1. Zr₄N₃ [R3m, #160], neutral N vacancy (V(N)) (site 1 of 3), 28-atom cell, Zr-rich: DFT-PBEsol ΔEf 0.14 eV
2. MgMnSTe [Pmc2₁, #26]: hybrid DFT (HSE06) calculated energy gap 2.50 eV